Simulation summary

Formula	Space group	System	Method	Remark	Result
Cd₂Rb₂OSe₂	No. 12	(010) face, 4.3 Å thick film	DFT (r2SCAN)	-	surface energy 0.40 J/m2
LuY₇C₃N	No. 160	-	r²SCAN+SOC	doubtful: it includes the strain energy of another functional's geometry	energy of mixing from Y8C3N and Lu8C3N in the R-3m structure 0.242 meV/atom
TaCr₃Ag₂S₈	No. 166	neutral Cr(Ag) center, 28-atom supercell	TASK	-	net spin moment of the cell 22.93 μB; largest spin moment on one atom 3.983 μB
Ir₂CaBaO₈	No. 5	-	MACE-MPA-0 (machine-learned potential)	-	highest zone-centre vibration of the computed cell 655.2 cm⁻¹
B2 rhodium aluminide	-	-	r²SCAN+SOC	-	density of states within about 0.4 eV of the Fermi level 0.302 states/eV per atom
AlAu	No. 129	neutral Va(Al) center, 32-atom supercell	DFT (r2SCAN)	-	mean outward shift of the defect site's first shell of neighbours -0.052 Å; largest shift of a host atom 0.146 Å
Ru₇Nb₆	No. 166	(101̄1) face, 8.7 Å thick film	DFT (r2SCAN)	-	work function 4.02 eV
La₄Ba₃O₉	No. 146	-	DFT (r2SCAN)	doubtful	hole mass (harmonic mean over directions) 2.256 m_e
Hf2ZrV2Se10	C2/m	sheet, 2 layers	rVV10	doubtful	spin polarisation near the Fermi level 78.04 %
Ta₄SrO₁₁	No. 182	-	MS0	doubtful: it includes the strain energy of another functional's geometry	formation energy -3.08 eV/atom
ScSbSe₂Te	No. 8	2D form, thickness of 3 layers	r²SCAN+rVV10	doubtful	work function 4.54 eV
Zn₅Pd	No. 38	(110) face, 4.6 Å thick film	DFT (PBEsol)	doubtful	density of states within about 0.2 eV of the Fermi level 0.367 states/eV per atom